Simulation summary

Compound; Symmetry; System; Theory; Remark; Conduction-band effective mass [mₑ]
rhombohedral Bi2Te3; R-3m, no. 166; atomically thin sheet, number of layers: 2; PBE+D3(BJ); -; 0.08
Al2GaIn2P5; Cm, no. 8; -; DFT (PBEsol); -; 0.34
half-Heusler ScPdSb; F-43m; -; DFT (r2SCAN); -; 0.81
Al2As4GaIn3P2; C2, no. 5; -; DFT (r2SCAN); -; 0.08
ordered Si1.5Ge0.5C; C222_1, no. 20; -; DFT (PBE); -; 0.22
ordered WTe1.5S0.5; Cm, no. 8; -; r2SCAN+rVV10; -; 0.62
Cd3Ge2O12Si2Zn; P1, no. 1; -; DFT (r2SCAN); -; 0.26
Li3NaO12Ta4; R32, no. 155; -; DFT (PBEsol); doubtful; 0.60
ZrSSe; P3m1; sheet, 5 layers; DFT (r2SCAN); -; 0.49
YLuO3; C2/m; -; DFT (r2SCAN); -; 0.82
KO3RbSn2; R-3m, no. 166; -; DFT (r2SCAN); -; 0.31
NbSe2Br2; P-1; sheet, 1 layer; PBE+D3(BJ); -; 0.95
HgO8S2Zn; Pm, no. 6; -; PW91; -; 0.43
Mg3S2Te; P31m; -; DFT (PBE); -; 0.25
NbO4Sc; Cmc2_1, no. 36; -; DFT (PBE); doubtful; 1.54
O3SnZn; C2/m, no. 12; -; PBE+D3(BJ); -; 0.17
Li4N2Sr; I4_1/amd, no. 141; -; SCAN; -; 0.30
orthorhombic Sb2Se3; -; atomically thin sheet, number of layers: 2; r2SCAN+D3(BJ); -; 0.20
S4Se2W3; Cm, no. 8; atomically thin sheet, number of layers: 2; PBE+D3(BJ); doubtful; 0.65
CsO; Immm, no. 71; -; DFT (r2SCAN); -; 0.59
Ga3AlN2P2; Cm; -; DFT (LDA); doubtful: the gap is so narrow that the bands may be inverted; 0.12
NaAgAu2F8; I422; -; PBEsol+D3(BJ); -; 1.61
InCr3O4Cl4; Pmm2; -; rVV10; doubtful; 1.59
Ca2Cl3F; Pn-3m, no. 224; -; DFT (PBEsol); -; 0.72